Simulation summary

1. rock-salt columbium carbide, La$_{\mathrm{Nb}}$ defect, site fraction 1/27: r²SCAN+rVV10 (remark: doubtful) energy of substitution 3.70 eV
2. monoclinic Ni1 Pd1 Ru2 Si4 (Pm, No. 6): HSE12 calculated band gap 0.00 eV
3. rhombohedral Hg1 Te4 Zn3 (R3m, No. 160), Al$_{\mathrm{Zn}}$ defect (site 3 of 3), Al doping level: 16.7%: r²SCAN+D4 (remark: doubtful) calculated largest E$_{g}$ near the Fermi energy 0.323 eV
4. cubic Ba4 Bi1 Hg4 K4 Sb3 (P$\bar{4}$3m, No. 215): DFT-PBEsol K$_{0}$ 26 GPa
5. (1 1 0)-oriented cubic Al2 Cr1 Ir1 surface (Fm$\bar{3}$m, No. 225), 6.4 Å thick: BEEF-vdW (remark: doubtful) spin polarization around the Fermi energy 17.63 %
6. monoclinic C1 Cl1 O2 Pb1 (C2/m, No. 12): TASK calculated smallest direct gap 4.186 eV
7. rhombohedral Bi2 Fe1 Mg1 O6 (R3, No. 146), Sn$_{\mathrm{Bi}}$ defect (site 2 of 2), site fraction 1/8: DFT-HSE06 (remark: doubtful: the run may have ended in a false, metastable or unconverged electronic or spin state) energy of substitution -3.47 eV
8. tetragonal Ca2 Ga4 Ni1 Rh3 (P$\bar{4}$m2, No. 115), neutral Ga$_{\mathrm{Rh}}$ defect (4-fold site), relative to the pure elements, supercell of 30 atoms: SevenNet-l3i5 (machine-learned potential) defect formation enthalpy ΔH$_{f}$ 0.89 eV
9. (1 0 0)-oriented tetragonal Co2 Hf2 In1 surface (P4/mbm, No. 127), 10.6 Å thick: DFT-HSE06 (remark: doubtful: it includes the strain energy of another functional's geometry) surface energy per unit area 1.96 J/m2
10. orthorhombic As1 Ga3 In2 Sb4 (Imm2, No. 44), neutral Ga$_{\mathrm{In}}$ defect (next to 2 As and 2 Sb), relative to the pure elements, supercell of 30 atoms: SCAN+rVV10 (remark: doubtful: it includes the strain energy of another functional's geometry) defect formation enthalpy ΔH$_{f}$ 0.08 eV
11. tetragonal Cu1 Ga1 Ta4 (I422, No. 97), Mn$_{\mathrm{Cu}}$ defect, site fraction 1/4: DFT-PBEsol D(E) averaged from about 0.4 eV below to about 0.4 eV above E$_{F}$ 0.779 states/eV per atom
12. (10$\bar{1}$0)-oriented hexagonal Ru5 W1 surface (P$\bar{6}$2m, No. 189), 12.2 Å thick: TM E$_{vac}$ − E$_{F}$ 4.53 eV
13. defect chalcopyrite ZnGa2Se4 (I-4), Cd substituting for Zn, 1 in 5: DFT-HSE06 calculated largest E$_{g}$ near the Fermi energy 2.460 eV, calculated gap between the highest occupied and lowest unoccupied levels 2.460 eV [experimental value: undoped ZnGa2Se4 (defect chalcopyrite, I-4): band gap 2.2 eV (298 K, approximate)]
14. ZrIr2In (I4/mmm), (100) surface, 8.6 Å film: HSE12s+SOC E$_{vac}$ − E$_{F}$ 4.12 eV
15. (0 0 1)-oriented orthorhombic Ca2 Mg1 O3 surface (Immm, No. 71), 4.9 Å thick: DFT-PBEsol EA 1.61 eV
16. orthorhombic Ga3 Hf1 Ni3 Zr2 (Amm2, No. 38): DFT-PBEsol formation energy -0.70 eV atom⁻¹
17. Ti2NbSb (P4/mmm), (110) surface, 12.2 Å film: rev-vdW-DF2 E$_{vac}$ − E$_{F}$ 4.43 eV
18. (11$\bar{2}$0)-oriented rhombohedral Ca1 F1 N1 Sr1 surface (R3m, No. 160), 9.0 Å thick: DFT-HSE06 calculated band gap 1.36 eV
19. monoclinic C5 Hf6 N3 Ta2 (Pm, No. 6), neutral V$_{\mathrm{Hf}}$ defect (site 6 of 6), relative to the pure elements, supercell of 32 atoms: SOGGA (remark: doubtful: it includes the strain energy of another functional's geometry) defect formation enthalpy ΔH$_{f}$ 7.10 eV
20. SrMn2F6 (P-31m), neutral F vacancy, 27-atom cell: DFT-HSE06 (remark: doubtful) calculated largest E$_{g}$ near the Fermi energy 2.058 eV
21. hexagonal Co1 Na6 Se4 (P6$_{3}$mc, No. 186), neutral V$_{\mathrm{Na}}$ defect (16-fold site), simulation box of 44 atoms: DFT-HSE06 calculated largest E$_{g}$ near the Fermi energy 2.371 eV, calculated gap between the highest occupied and lowest unoccupied levels 0.000 eV, M$_{tot}$ per cell 11 μB, largest atomic spin magnetic moment 2.524 μB
22. (10$\bar{1}$1)-oriented trigonal F6 Mg2 Pb1 surface (P$\bar{3}$1m, No. 162), 10.3 Å thick: MS1 (remark: doubtful: it includes the strain energy of another functional's geometry) surface energy per unit area 0.46 J/m2
23. cubic Ag1 Mg1 Sn1 (F$\bar{4}$3m, No. 216): PET-MAD-S 1.6 (machine-learned potential) K$_{0}$ 61 GPa
24. orthorhombic Ag2 Ba1 In2 (Cmme, No. 67), Cs$_{\mathrm{Ba}}$ defect, site fraction 1/6: DFT-PBEsol energy of substitution 1.75 eV
25. monoclinic Ca2 N3 Nb1 (C2/c, No. 15): DFT-PBEsol static relative permittivity 74.7
26. orthorhombic ruthenium dinitride (Pnnm, No. 58), Ni$_{\mathrm{Ru}}$ defect, site fraction 1/8: optPBE-vdW D(E) averaged from about 0.4 eV below to about 0.4 eV above E$_{F}$ 0.475 states/eV per atom
27. (1 0 0)-oriented monoclinic Bi1 Co1 Zr3 surface (P2$_{1}$/m, No. 11), 13.5 Å thick: DFT-HSE06 (remark: doubtful: it includes the strain energy of another functional's geometry) surface energy per unit area 1.08 J/m2
28. tetragonal Ga1 Ru3 Ti2 (P4/mmm, No. 123): BEEF-vdW (remark: doubtful) D(E) averaged from about 0.4 eV below to about 0.4 eV above E$_{F}$ 0.430 states/eV per atom
29. trigonal Li2 Se2 Sr1 (P$\bar{3}$m1, No. 164), neutral Sr$_{\mathrm{i}}$ defect, simulation box of 30 atoms: vdW-DF2 largest atomic spin magnetic moment 0.000 μB
30. tetragonal Ag1 O2 Rb3 S1 Tl2 (P$\bar{4}$m2, No. 115): DFT-r2SCAN (remark: doubtful) directional harmonic mean hole mass ⟨1/m$_{h}$*⟩⁻¹ 0.709 mₑ
31. Ba3MgTa2O9 (P-3m1), Nb substituting for Ta, 1 in 6: DFT-r2SCAN calculated largest E$_{g}$ near the Fermi energy 3.715 eV, calculated gap between the highest occupied and lowest unoccupied levels 3.715 eV
32. (1 0 0)-oriented orthorhombic As2 Ba1 Cd1 Sr1 surface (Cmc2$_{1}$, No. 36), 4.5 Å thick: DFT-PBEsol surface energy per unit area 0.72 J/m2